Calculations on interstitial H near the interface of SiO2 on Si0.75Ge0.25(110) strained to Si (0.6 Å into the Si0.75Ge0.25 from interface 2, bonded to 2 Si at charge +1, bonded to 1 Si at charge -1) with HSE06 (remark: one site in one model) yield a net spin polarization N↑ − N↓ in charge state -1 of 0.00 μ_B, a H–Si bond length, the shortest bond of the H atom, in charge state -1 of 1.515 Å and a partial charge of the hydrogen atom from intrinsic atomic orbitals, charge state -1 of -0.16 e.
Calculations on interstitial H near the a-SiO₂/a-InGaZnO₄ interface (model 2) (depth of 0.6 Å in amorphous InGaZnO₄ from interface 1, 1 O neighbor(s) in charge state +1, 1 In and 1 Zn neighbor(s) in charge state -1) with HSE06 (remark: one site in one model) yield a net spin polarization N↑ − N↓ in charge state +1 of 0.00 μ_B, a H–O bond length, the shortest bond of the H atom, in charge state +1 of 0.962 Å and a partial charge of the hydrogen atom from intrinsic atomic orbitals, charge state +1 of 0.39 e.
With HSE06, we obtain for Al on Zn's site with added H near the interface of amorphous Al2O3 on amorphous InGaZn4O7 (0.1 Å into the amorphous InGaZn4O7 from interface 1) (remark: one site in one model; the passivant doesn't stay bonded at the defect) a net spin polarization N↑ − N↓ in charge state +1 of 1 μ_B and a peak single-atom spin from Hirshfeld population analysis, on H, in the +1 charge state of 0.43 μ_B.
With HSE06, we obtain for an oxygen vacancy close to the Si(001)–SiO₂ interface in structural model 3 (depth 0.3 Å in Si (interface 1), site coordinated by 2 Si) (remark: one site in one model) a net spin polarization N↑ − N↓ in charge state 0 of 0.00 μ_B and a nearest Si–Si spacing across the vacancy for q = 0 of 2.61 Å.
Calculations on Cr on Mo's site beside a vacancy of Te in free-standing monolayer 2H-MoTe2 with HSE06 (remark: may be a broken-symmetry spin state; such sites, shapes and spins missed their lab check) yield a spin magnetic moment per supercell, charge state +1 of 3 μ_B, a spin magnetic moment per supercell, charge state 0 of 2 μ_B and a spin magnetic moment per supercell, charge state -2 of 4 μ_B.
Calculations on an O vacancy near the nitrided SiO₂/4H-SiC interface (polar faces) (depth 1.5 Å in a-SiO₂ from interface 2, C-face 4H-SiC(0001̄)/nitrided SiO₂, site bound to 2 Si) with HSE06 (remark: one site in one model) yield a net spin polarization N↑ − N↓ in charge state 0 of 0.00 μ_B and a nearest Si–Si spacing across the vacancy for q = 0 of 2.53 Å.
Calculations on oxygen vacancy with 2 incorporated fluorine atoms near the interface of amorphous Al₂O₃ on amorphous InGaZnO₄ (depth in a-InGaZnO₄ = 0.2 Å, relative to interface 1) with HSE06 (remark: one site in one model) yield a net spin polarization N↑ − N↓ in charge state 0 of 0.00 μ_B.
With HSE06, we obtain for substrate-free 1L 2H-MoS₂ with one Zr adatom (remark: the same atoms are lower as another defect; such sites, shapes and spins missed their lab check) a spin magnetic moment per supercell, charge state +2 of 2 μ_B, a nearest-neighbour Zr–S distance in charge state +2 of 2.50 Å, a vertical height of Zr above the outermost atomic layer of the monolayer, charge state +2 of 1.66 Å, a net Bader charge of Zr in the +2 charge state of 1.52 e, a spin magnetic moment per supercell, charge state +1 of 3 μ_B and a nearest-neighbour Zr–S distance in charge state +1 of 2.44 Å.
Calculations on In on Ga's site in free-standing monolayer GaSe with HSE06 (remark: such sites, shapes and spins missed their lab check) yield a spin magnetic moment per supercell, charge state 0 of 0.0 μ_B, a nearest-neighbour In–Ga distance in charge state 0 of 2.60 Å, a net Bader charge of In in the 0 charge state of 0.80 e, a spin magnetic moment per supercell, charge state -1 of 1 μ_B, a nearest-neighbour In–Ga distance in charge state -1 of 2.61 Å and a net Bader charge of In in the -1 charge state of 0.67 e.
With HSE06, we obtain for oxygen vacancy with 2 incorporated hydrogen atoms near the interface of amorphous Al₂O₃ on amorphous In₃GaZn₂O₈ (depth in a-In₃GaZn₂O₈ = 0.4 Å, relative to interface 1) (remark: one site in one model) a net spin polarization N↑ − N↓ in charge state +2 of 0.00 μ_B.
Calculations on Zn-site Mg with added H close to the a-HfO₂/a-InGaZn₄O₇ interface (depth in a-InGaZn₄O₇ = 2.3 Å, relative to interface 1) with HSE06 (remark: one site in one model) yield a net spin polarization N↑ − N↓ in charge state +1 of 0.00 μ_B.
Calculations on a Ga vacancy near the interface of Al2O3 on GaN(0001) (GaN side of interface 2, the N-face (0001̄) of GaN facing Al₂O₃, 1.6 Å in, 4 N neighbours) with HSE06 (remark: one site in one model) yield a net spin polarization N↑ − N↓ in charge state 0 of 3 μ_B, a nearest N–N spacing across the vacancy for q = 0 of 3.38 Å and a peak single-atom spin from Hirshfeld population analysis, on N, in the 0 charge state of 0.77 μ_B.
Calculations on an O vacancy near the interface of HfO2 on Si(001) (6.5 Å into the amorphous HfO2 from interface 1, the upper (001) face of Si against HfO2, at a site bonded to 3 Hf) with HSE06 (remark: one site in one model) yield a net spin polarization N↑ − N↓ in charge state 0 of 0.00 μ_B and a nearest Hf–Hf spacing across the vacancy for q = 0 of 3.18 Å.
With HSE06, we obtain for In-site Sn with added H close to the a-HfO₂/a-In₃GaZn₂O₈ interface (depth in a-In₃GaZn₂O₈ = 1.5 Å, relative to interface 1) (remark: one site in one model) a net spin polarization N↑ − N↓ in charge state +1 of 1 μ_B and a peak single-atom spin from Hirshfeld population analysis, on Sn, in the +1 charge state of 0.38 μ_B.
Calculations on O₂ group replacing one S atom in a suspended 1T-HfS₂ monolayer with HSE06 (remark: a carrier spreads over the cell; such sites, shapes and spins missed their lab check) yield a spin magnetic moment per supercell, charge state -1 of 1 μ_B.
With HSE06, we obtain for I on Se's site in free-standing monolayer 2H-MoSe2 (remark: such sites, shapes and spins missed their lab check) a spin magnetic moment per supercell, charge state +1 of 0.0 μ_B, a nearest-neighbour I–Mo distance in charge state +1 of 2.72 Å, a net Bader charge of I in the +1 charge state of -0.19 e, a spin magnetic moment per supercell, charge state 0 of 1 μ_B, a nearest-neighbour I–Mo distance in charge state 0 of 2.76 Å and a net Bader charge of I in the 0 charge state of -0.26 e.
With HSE06, we obtain for near-interfacial V_O in an amorphous ZrO₂/SiO₂ bilayer, both layers amorphous (3-coordinated site (all Zr) in amorphous ZrO₂, 5.6 Å away from interface 1) (remark: one site in one model) a net spin polarization N↑ − N↓ in charge state +2 of 0.00 μ_B and a nearest Zr–Zr spacing across the vacancy for q = +2 of 3.15 Å.
Calculations on Se interstitial inside the layer of free-standing monolayer 2H-WSe₂ with HSE06 (remark: the same atoms are lower as another defect; such sites, shapes and spins missed their lab check) yield a spin magnetic moment per supercell, charge state +2 of 0.0 μ_B, a spin magnetic moment per supercell, charge state +1 of 1 μ_B and a spin magnetic moment per supercell, charge state 0 of 2 μ_B.
Calculations on interstitial H near the Si₃N₄/Si(001) interface (z = 1.3 Å into a-Si₃N₄ (z = 0 at interface 2), nearest bonded atoms 1 N at q = +1 and 1 Si at q = -1) with HSE06 (remark: one site in one model) yield a net spin polarization N↑ − N↓ in charge state +1 of 0.00 μ_B, a H–N bond length, the shortest bond of the H atom, in charge state +1 of 1.012 Å and a partial charge of the hydrogen atom from intrinsic atomic orbitals, charge state +1 of 0.32 e.
With HSE06, we obtain for an interstitial H defect in the near-interface region of a HfO₂/SiO₂/Si₀.₇₅Ge₀.₂₅(001) stack with the Si₀.₇₅Ge₀.₂₅ strained to match Si (in Si₀.₇₅Ge₀.₂₅, 0.5 Å from the lower Si₀.₇₅Ge₀.₂₅(001)/SiO₂ interface (no. 4), bonded to 1 Si for q = +1 and 1 Si for q = -1) (remark: one site in one model) a net spin polarization N↑ − N↓ in charge state +1 of 0.00 μ_B, a H–Si bond length, the shortest bond of the H atom, in charge state +1 of 1.49 Å and a partial charge of the hydrogen atom from intrinsic atomic orbitals, charge state +1 of -0.11 e.
Calculations on an N vacancy near the interface of SiO₂ on the polar faces of GaN (GaN side of interface 1, the Ga-face (0001) of GaN facing SiO₂, 1.3 Å in, 4 Ga neighbours) with HSE06 (remark: one site in one model; the defect moves or rebonds away from this site) yield a net spin polarization N↑ − N↓ in charge state +2 of 1 μ_B, a nearest Ga–Ga spacing across the vacancy for q = +2 of 3.21 Å and a peak single-atom spin from Hirshfeld population analysis, on Ga, in the +2 charge state of 0.54 μ_B.
With HSE06, we obtain for As_S in free-standing monolayer 1T-ZrS₂ (remark: such sites, shapes and spins missed their lab check) a spin magnetic moment per supercell, charge state 0 of 1 μ_B, a nearest-neighbour As–Zr distance in charge state 0 of 2.69 Å, a net Bader charge of As in the 0 charge state of -0.84 e, a spin magnetic moment per supercell, charge state -1 of 0.0 μ_B, a nearest-neighbour As–Zr distance in charge state -1 of 2.62 Å and a net Bader charge of As in the -1 charge state of -1.14 e.
With HSE06, we obtain for Sb_W in free-standing monolayer 2H-WS₂ (remark: such sites, shapes and spins missed their lab check) a spin magnetic moment per supercell, charge state -1 of 0.0 μ_B, a nearest-neighbour Sb–S distance in charge state -1 of 2.51 Å, a net Bader charge of Sb in the -1 charge state of 1.64 e, a spin magnetic moment per supercell, charge state -2 of 1 μ_B, a nearest-neighbour Sb–S distance in charge state -2 of 2.57 Å and a net Bader charge of Sb in the -2 charge state of 1.46 e.
Calculations on interstitial-type H defect near the boundary of non-crystalline HfO₂ on non-crystalline Al₂O₃ (z = 2.3 Å into a-HfO₂ (z = 0 at interface 2), nearest bonded atoms 1 O at q = +1 and 2 Hf at q = -1) with HSE06 (remark: one site in one model) yield a net spin polarization N↑ − N↓ in charge state +1 of 0.00 μ_B, a H–O bond length, the shortest bond of the H atom, in charge state +1 of 0.979 Å and a partial charge of the hydrogen atom from intrinsic atomic orbitals, charge state +1 of 0.38 e.
Calculations on near-interfacial V_O in an amorphous HfO₂/InGa₃Zn₂O₈ bilayer, both layers amorphous (4-coordinated site (all Hf) in amorphous HfO₂, 5.8 Å away from interface 1) with HSE06 (remark: one site in one model) yield a net spin polarization N↑ − N↓ in charge state +2 of 0.00 μ_B and a nearest Hf–Hf spacing across the vacancy for q = +2 of 3.88 Å.
With HSE06, we obtain for a Si vacancy close to the interface of a Si₀.₇₅Ge₀.₂₅ epilayer pseudomorphically strained to Si(001) (7.6 Å deep in Si₀.₇₅Ge₀.₂₅ from interface 1, site coordinated by 1 Ge and 3 Si) (remark: one site in one model) a net spin polarization N↑ − N↓ in charge state +2 of 0.00 μ_B and a minimum Si-Ge distance across the vacancy (q = +2) of 3.50 Å.
With HSE06, we obtain for an O vacancy near the SiO₂/Si₃N₄ interface (2-coordinated site (all Si) in amorphous SiO₂, 4.1 Å away from interface 2) (remark: one site in one model) a net spin polarization N↑ − N↓ in charge state 0 of 0.00 μ_B and a nearest Si–Si spacing across the vacancy for q = 0 of 2.74 Å.
Calculations on a single selenium atom on a suspended graphene membrane with one six-membered ring removed and the 6 pore-rim atoms replaced by nitrogen (at its deepest site) with rev-vdW-DF2 on r2SCAN+rVV10 geometries (remark: the spin state depends on the k-mesh) yield a net spin magnetisation of 0.40 μ_B.
Calculations on substitutional Cl on the S site of freestanding single-layer Janus MoSSe (2H phase) with HSE06 (remark: such sites, shapes and spins missed their lab check) yield a spin magnetic moment per supercell, charge state +1 of 0.0 μ_B, a nearest-neighbour Cl–Mo distance in charge state +1 of 2.47 Å, a net Bader charge of Cl in the +1 charge state of -0.52 e, a spin magnetic moment per supercell, charge state 0 of 1 μ_B, a nearest-neighbour Cl–Mo distance in charge state 0 of 2.47 Å and a net Bader charge of Cl in the 0 charge state of -0.54 e.
With r2SCAN+rVV10, we obtain for free-standing monolayer h-BN with a single N vacancy (in a periodic sheet of 71 atoms) a net spin magnetisation of 1 μ_B, a radius of the widest straight channel through the sheet (to the nuclei) of 1.39 Å, an out-of-plane buckling of 0.51 Å and a largest displacement of an atom as the defect relaxes of 0.36 Å.
Calculations on vanadium on W's site in free-standing monolayer WSSe (Janus 2H) with HSE06 (remark: such sites, shapes and spins missed their lab check) yield a spin magnetic moment per supercell, charge state -1 of 0.0 μ_B, a nearest-neighbour V–S distance in charge state -1 of 2.35 Å and a net Bader charge of V in the -1 charge state of 1.38 e.
With HSE06, we obtain for Ti on Ga's site with added H near the interface of amorphous Al2O3 on amorphous InGa3Zn2O8 (2.2 Å into the amorphous InGa3Zn2O8 from interface 1) (remark: one site in one model) a net spin polarization N↑ − N↓ in charge state +1 of 1 μ_B and a peak single-atom spin from Hirshfeld population analysis, on Ti, in the +1 charge state of 0.83 μ_B.